First-principles data

bare NiSi(010), in the setting Pnma, whose b is the shortest axis, Cl atom (in Cl2Ge; bonded to Ge) of reacted GeCl4 (split into Cl3Ge (on Ni and Si) and Cl (on Si)), coverage 0.89 per nm² / PBEsol ΔSCF on r2SCAN+rVV10 geometries (remark: its lab check passed, but had no case like this; the thin slab distorts; the surface is metastable, as it has a lower form; other products may be lower; a charge-transfer final state, so the main line may lie higher) / BE(Cl 2p3/2) relative to the Fermi edge with single-line experimental calibration 198.73 eV
gaseous nPrSH, name: 1-propanethiol / ωB97M-V//ωB97X-D3(BJ) (remark: not checked against measurements; spin-contaminated; the ion is at best metastable) / vertical detachment energy of the anion (weakly bound fragments) 2.44 eV
gas-phase dissociative electron attachment e⁻ + InCl(OiPr) → In(OiPr) + Cl⁻ / r2SCAN-D4//ωB97X-D3(BJ) (remark: not checked against measurements) / minimum energy thermochemically required for the reaction at 0 K -1.29 eV
adsorption layer of (CH3)3CN on the (10-11) facet of hexagonal MoSi2 with silicon termination, 1.78 nm² of surface per periodic cell / optB88-vdW//rev-vdW-DF2 (remark: not checked against measurements; the surface itself rearranges; at best metastable in rev-vdW-DF2; may be far too high, as forms that rebuild the surface were set aside) / integral formation energy per adsorbate at 5.1 nm⁻² coverage, vs. CH4(g), NH3(g) and H2(g) 3.15 eV
the aqueous cleavage of the Si-N bond of Si(NHSiH3)2(OH)-NHSiH3 (a cluster model of silicon nitride) by H3PO4, 3 further explicit waters, etchant at 1 mol/L, an alternative to the lowest path found, associative path / ωB97M-V/C-PCM//B3LYP-D4 (remark: this method missed its lab check; ωB97M-V's Si-N barriers are far below those from measured etch rates) / ΔG‡ at 25 °C (maximum rise in G from the reactants or any prior minimum) 54.0 kJ mol⁻¹
reaction MoH(Cp)* → MoH* + (Cp)* on Si-terminated Mo3Si(110) / r2SCAN+rVV10//rev-vdW-DF2 (remark: the same calculation in rev-vdW-DF2 missed its lab check) / energy barrier for the surface reaction from the adsorbed initial state 2.63 eV
glassy SiO2, one triplet O2 molecule, at the minimum-energy site of one simulation cell, centre 3.03 Å from the closest atom of the guest-free glass, closest contact O···O = 3.00 Å / r2SCAN on r2SCAN+rVV10 geometries (remark: not checked against measurements; a learned potential made the glass; the search can miss sites where the gas takes an electron or reacts) / insertion energy (from the gas phase, negative when bound) -0.07 eV
a free-standing (010) film of 8 cation layers cut from brookite (Pbca) TiO2, indexed on a 9.2 × 5.4 × 5.1 Å cell, bare / r2SCAN+rVV10 (remark: not checked against measurements) / mean d(M–O_2c) at the surface 1.83 angstrom / ⟨q_Bader⟩ of surface O_2c -1.08 e / mean d(M–O_3c) at the surface 1.94 angstrom / ⟨q_Bader⟩ of surface O_3c -1.17 e
ALD surface step MoCl4* + B* → MoCl3* + BCl* on Mo(110) with 23.2 nm⁻² of preadsorbed B, 1.12 nm² of surface per periodic cell / rev-vdW-DF2 (remark: this method missed its lab check on clean surfaces' barriers; the barrier may be too high, as the path starts above the reactants' lowest state) / transition-state energy relative to that on the clean surface, both referenced to the gas phase 0.97 eV
aqueous B-O scission with the HF/H3O⁺ pair as the etchant (B(OH)2-OB(OH)2 cluster for B2O3), 3 additional explicit water molecules, 1 M preassociated etchant, associative pathway / r2SCAN-D4/SMD//B3LYP-D4 (remark: this method missed its lab check) / free energy of the pre-reaction complex with respect to the isolated reactants at 25 °C 26.9 kJ mol⁻¹ / G(TS1) − ΣG(isolated reactants) at 25 °C (B–F bond formation and 3 H transfers) 45.1 kJ mol⁻¹ / free-energy difference at 25 °C (first intermediate, an adduct, minus separated reactants) 11.3 kJ mol⁻¹ / Gibbs free energy of the second intermediate (adduct) relative to the separated reactants at 25 °C 18.3 kJ mol⁻¹ / relative Gibbs energy of TS3 (B-O scission, 25 °C, separated reactants = 0) 30.4 kJ mol⁻¹ / G(product complex) − G(separated reactants) at 25 °C 11.8 kJ mol⁻¹
non-crystalline InGaZnO4, H atom (of a hydroxyl; nearest O at 0.993 and 1.77 Å; its O has Ga at 1.87 Å (which has 4 O), In at 2.27 Å (5 O)) at an O vacancy holding two H (charge +2; as one H on metal and a hydroxyl; the missing O was bonded to 3 In and 1 Ga; nearest metals In at 2.1 Å, In at 2.2 Å, Ga at 2.3 Å, In at 2.4 Å and Ga at 3.4 Å) / LAK on r2SCAN geometries (remark: such values missed their lab check, which had only other elements; a learned potential made the glass) / quadrupolar coupling C_Q(²H) 0.214 MHz / η (EFG) 0.01
amorphous GeS2, one H2 molecule, at one cell's lowest site, centred 3.26 Å from the nearest atom of the undisturbed glass, closest contact H to S 3.18 Å / r2SCAN+rVV10 (remark: not checked against measurements; a learned potential made the glass) / insertion energy (from the gas phase, negative when bound) -0.10 eV / ZPE term in the dissolution energy 0.05 eV
hexagonal Si [#194], (0001) I2 intrinsic stacking fault, image separation of 51 Å / HSE06 on r2SCAN geometries / calculated band gap of the unfaulted crystal 0.970 eV
CHCHCHCCH* → CHCHCH* + CHC* on Al-terminated RuAl(100) / rev-vdW-DF2 (remark: not checked against measurements) / reaction energy at infinite separation of the adsorbed species 0.59 eV
wurtzite-type GaN with scandium on 16.7% of the cation sites, segregated to every second (0001) plane, Ga40Sc8N48 supercell, zero stress / r2SCAN+rVV10 / density ρ 5.609 g/cm³ / effective polar optical phonon frequency in the plane normal to c 546 cm-1 / effective IR-active phonon frequency for E ∥ c 510 cm-1
cubic TiN [#225], uniaxial strain εzz, z ⊥ (110), εxx = εyy = εxy = 0 / RPBE (remark: not checked against measurements; in r2SCAN an instability sets in before the peak) / ideal strength under uniaxial strain (first maximum of the true stress) 51.2 GPa / engineering tensile strain at peak stress 30 %